Simulation summary

We ran one-shot HSE06 on r²SCAN+rVV10 orbitals and geometries on a free-standing brookite TiO$_2$(001) slab with 4 cation layers (indexed with a = 9.2 Å, b = 5.4 Å, c = 5.1 Å, no adsorbates) (remark: not checked against measurements; these methods wrongly put other TiO2 phases below rutile) and found that its relative energy with respect to the bulk rutile phase (P42/mnm) is 366.3 meV per cation and its ΔE$_{bulk}$ of the parent crystal vs. rutile (P42/mnm) is -42.7 meV per cation.